With HSE06 on r2SCAN+rVV10 geometries, we obtain for a missing O atom at the (010) 180° domain wall of ferroelectric orthorhombic Hf0.5Zr0.5O2 (space group Pca2₁) (Pbca-type DW (tetragonal-mode reversal, no polar-layer shift), alternating (001) cation planes, charge state +1, 4-coordinate O site at (0.25, 0.25, 0.25) of the nonpolar parent, 53 Å² of DW per defect, DW migration with O crossing the cation plane) (remark: not checked against measurements; uncorrected for its images' field, which can attract the wall) a migration barrier for the domain-wall step through the defect, easier direction of 1.049 eV, an E_a for the wall step through the defect, harder direction of 1.091 eV, an overall energy barrier for the domain wall to pass the defect, easier direction of 1.111 eV and an overall energy barrier for the domain wall to pass the defect, harder direction of 1.115 eV.